Compound, Space group, Theory, Unit-cell edge length a [Å], c lattice constant [Å], ρ_calc [g/cm³], Nearest-neighbor distance averaged over all atoms [Å], Shortest Sn nearest-neighbour distance [Å], Distance from Sn to its farthest first-shell neighbor [Å]
Pb3MgSnS5, No. 107, PBEsol, 4.095, 28.71, 6.380, 2.697, 2.625, 3.124